Calculated properties

## Ti$_3$WB$_4$ (titanium tungsten boride) (Pm), (100) slab, Ti termination above B and B and, on the other side, TiB termination above B
r2SCAN results
average surface energy of the two slab faces: 3.58 J/m2
mean tensile surface stress averaged over in-plane directions: 1.9 N/m